Simulation summary

| Formula | Space group | Functional | Calculated direct band gap [eV] | Calculated E_gap with SO coupling [eV] |
|---|---|---|---|---|
| ordered NaHg0.5Zn0.5Br2 | I-42m | hybrid DFT (HSE06) | 4.18 | 3.64 |